Calculated properties

Formula; Symmetry; Case; Functional; Remark; Result
ZrNi2Cu3; P6/mmm; on the lattice of ZrNi2Zn3; r2SCAN+rVV10; -; "DOS near EF (about ±0.2 eV) 0.572 states/eV per atom; maximum spin magnetic moment on a single atom 0.000 μB"
cubic TaC; -; -0.5% biaxial strain in the (110) plane; HSE06; -; "DOS near EF (about ±0.2 eV) 0.256 states/eV per atom; mean magnitude of the group velocity on the Fermi surface 11.71 10⁵ m/s; E(ε) − E(0) 1.181 meV per atom; avg. in-plane stress (+ = tension) -3.606 GPa"
ZnGa; R-3m; -; PBEsol+SOC; -; "DOS near EF (about ±0.2 eV) 0.273 states/eV per atom; mean magnitude of the group velocity on the Fermi surface 14.91 10⁵ m/s"
Mg2Y2LuIn; P-3m1; -0.75% biaxial strain in the (0001) plane; PBEsol; -; "DOS near EF (about ±0.2 eV) 0.833 states/eV per atom; E(ε) − E(0) 1.215 meV per atom; avg. in-plane stress (+ = tension) -1.078 GPa"
MgCuZn; Pm; -; WC; -; DOS near EF (about ±0.2 eV) 0.232 states/eV per atom
Ti4GaGe; P4/mmm; on the lattice of V4GaGe; optB88-vdW; -; DOS near EF (about ±0.2 eV) 0.750 states/eV per atom
Nb7Cu; P4/mmm; -; r2SCAN; doubtful: the average over energy may be far from the value at the Fermi level itself, and can even change the other way; DOS near EF (about ±0.2 eV) 0.967 states/eV per atom
YHf2Al6; P6/mmm; -; MS-B86bl; -; DOS near EF (about ±0.2 eV) 0.341 states/eV per atom
HfZr2TiN4; Pmm2; -; GAM; -; DOS near EF (about ±0.2 eV) 0.312 states/eV per atom
VSe4; P4/mcc; on the lattice of NbSe4; SG4; -; DOS near EF (about ±0.2 eV) 0.335 states/eV per atom
LiCu6Ge; P-6m2; -; PBEsol; -; DOS near EF (about ±0.2 eV) 0.282 states/eV per atom
Mg3AuCu2; P-3m1; -; PBEsol; -; "DOS near EF (about ±0.2 eV) 0.295 states/eV per atom; direction-averaged Drude plasma frequency 8.073 eV; basal-plane Drude plasma energy ħω_p 8.090 eV; intraband plasma frequency ωp (E ∥ c) 8.038 eV; product of resistivity and electron mean free path, averaged over directions 8.999 10⁻¹⁶ Ω m²; (ρλ)_ab 8.996 10⁻¹⁶ Ω m²"